First-principles data

Task: estimate the rev-vdW-DF2 result for Ir(EtCp)(chd) adsorbed on Ir(211) (chd: 1,3-cyclohexadiene).
Answer: zero-point energy change on adsorption -0.1 eV, net Bader charge on the adsorbate -0.14 e, work function change on adsorption (one adsorbate per 1.82 nm²) -1.03 eV and highest harmonic wavenumber of the adsorbate 3078 cm-1

Task: estimate the r2SCAN+rVV10 result for (benzene)(1,3-cyclohexadiene)ruthenium adsorbed on H/Si(100)-(2×1) at one H per dimer atom (1.18 nm² of surface per supercell) (remark: not checked against measurements).
Answer: molecular adsorption energy (negative if bound) -0.57 eV

Task: estimate the transition-state theory on rev-vdW-DF2//r2SCAN+rVV10 result for NH3 adsorbed on a full inhibitor layer of bis(dimethylamino)dimethylsilane (bound by SiMe2(NMe2)2 → SiC6H17N2* + ½ H2; 1.9 per nm²) on bare Ru(0001) (1.57 nm² cell) (remark: r2SCAN+rVV10 missed its lab check on layers' densities and losses; the reference surface relaxed to a lower form).
Answer: log10 of the rate constant of molecular desorption in s⁻¹ (150 °C) 12.6

Task: estimate the DFT-HSE06 result for the Rh_C defect in C in Fd-3m, #227.
Answer: distance from the Rh atom to its nearest neighbour, C (charge +1) 1.81 Å, displacement of the Rh atom from the lattice site (charge +1) 0.02 Å, distance from the Rh atom to its nearest neighbour, C (charge 0) 1.81 Å, displacement of the Rh atom from the lattice site (charge 0) 0.11 Å, distance from the Rh atom to its nearest neighbour, C (charge -1) 1.81 Å and displacement of the Rh atom from the lattice site (charge -1) 0.25 Å

Task: estimate the LAK on r2SCAN geometries result for an In atom (neighbours O at 2.05, 2.09, 2.12, 2.18 and 2.19 Å; nearest metal Ga at 3.12 Å; 4.66 Å from the defect) at an O vacancy (charge +1; the missing O was bonded to 3 Ga; nearest metals Ga at 1.8 Å, Ga at 2.5 Å, Ga at 2.7 Å, In at 3.0 Å and Ga at 3.3 Å) in amorphous In-Ga oxide (In:Ga = 1:1) (remark: a learned potential made the glass; it may ionize in a larger cell; this form is never the stable one in HSE06).
Answer: net s spin on the atom (in its PAW sphere) 0.006 electrons, net p spin on the atom (in its PAW sphere) 0.002 electrons and net d spin on the atom (in its PAW sphere) 0.001 electrons

Q: What does DFT-r2SCAN give for a Ga atom (neighbours O at 1.83, 1.86, 1.88 and 1.92 Å; nearest metal Ga at 2.75 Å; 1.89 Å from the defect) at an O vacancy (charge +1; the missing O was bonded to 2 Ga and 1 Zn; nearest metals Ga at 1.7 Å, Ga at 1.9 Å, Zn at 2.6 Å, Zn at 2.8 Å and Ga at 3.3 Å) in amorphous Ga-Zn oxide (Ga:Zn = 1:1) (remark: not checked against measurements; a learned potential made the glass; it may ionize in a larger cell; this method's Ga and In couplings were 30 to 70% too small in two measured radicals; the isotropic part lacks core polarization; this form is never the stable one in HSE06)?
A: The isotropic ⁶⁹Ga hyperfine coupling is 235 MHz, the principal ⁶⁹Ga hyperfine value (smallest in size) is 226 MHz, the principal ⁶⁹Ga hyperfine value (middle in size) is 227 MHz and the principal ⁶⁹Ga hyperfine value (largest in size) is 252 MHz.

Task: estimate the r2SCAN+rVV10 result for the reaction N-H* + HfCp(NMe2)3 → N-Hf(C5H5)(NMe2)2* + HNMe2 (HfCp(NMe2)3 = (cyclopentadienyl)tris(dimethylamido)hafnium) at a full inhibitor layer of 2,2,6,6-tetramethyl-3,5-heptanedione (enol) (bound by Hthd + NH2* → C11H19O2* + NH3; 1.7 per nm²) on amorphous Si3N4 with 4.3 NH2 and 4.3 NH per 100 Å² of surface (1.16 nm² of surface per supercell) (remark: not checked against measurements; from a constrained structure, not a true saddle; its edge-sharing tetrahedra may be unusually reactive; one patch of a glass that a learned potential made; the slab has a lower form).
Answer: transition-state energy (relative to the separated reactants) 6.52 eV, activation barrier (from the adsorbed state) 7.26 eV and shift of the transition-state energy by the inhibitor (inhibited less uninhibited surface, each at its best site) 7.00 eV

Task: estimate the DFT-HSE06 result for wurtzite AlN with Mg on 4.17% of the cation sites and Ge on 4.17% of the cation sites (stress-free, one quasi-random Al44Mg2Ge2N48 cell, single domain) (remark: not checked against measurements).
Answer: piezoelectric constant e33 1.50 C/m², piezoelectric constant e31 -0.59 C/m², piezoelectric constant e15 -0.33 C/m² and piezoelectric constant e31,f of a clamped film -1.03 C/m²

Q: What does r2SCAN on r2SCAN+rVV10 geometries give for a surface N atom (bonded to H and Al, and to Hf of the adsorbate; accepting an H bond from N, donating an H bond to N; level with the adsorbate-free surface's top heavy atom) beside the adsorbed product of the step N-H* + HfCl4 → N-HfCl3* + HCl on AlN(10-10), with one NH2 on each top Al and one H on each top N (coverage 1.08 per nm²) (remark: the product may have lower forms)?
A: The Bader charge of N (ground state) is -1.73 e and the Bader charge of N (with the core hole, counting its charge) is -1.43 e.

Task: estimate the HSE06 on r2SCAN geometries result for an O atom (bonded to 2 In, 1 Ga and 1 Zn at 1.98 to 2.15 Å) in amorphous InGaZnO4 (a-InGaZnO4) (quenched sample no. 1, free of defects) (remark: such values missed their lab check; a learned potential made the glass).
Answer: quadrupole coupling C_Q of ¹⁷O 1.92 MHz

Q: What does RPBE give for Mo at the coincidence-site interface formed by Ru(0001) and 3C-SiC(111) with Si termination (0.76 nm² of interface per solute atom, surface cell ratio 4:3, relative rotation 30°, residual SiC strain 1.4% / 1.4%) (remark: not checked against measurements; an idealized interface, with no sites tried inside the SiC)?
A: The segregation energy from a substitutional site in bulk Ru (negative if bound) (most stable site) is -0.38 eV.

Task: estimate the HSE06-D3//r2SCAN+rVV10 result for Cl2 on α-cristobalite SiO2(101) with 2.4 trimethylsiloxy and 2.4 OH groups per nm² (associative (non-dissociative) adsorption at 0.61 nm⁻²) (remark: not checked against measurements; distant slab atoms move, so it may depend on the cell's size; one of several forms of this termination; at best metastable, as a reacted form is lower in r2SCAN+rVV10).
Answer: adsorption energy (negative if bound) -0.37 eV